Simulation summary

Task: estimate the r²SCAN result for double perovskite Gd₂ZnTiO₆ (remark: the crystal is unstable).
Answer: energy given off on taking up solid Si 3.23 eV per Si atom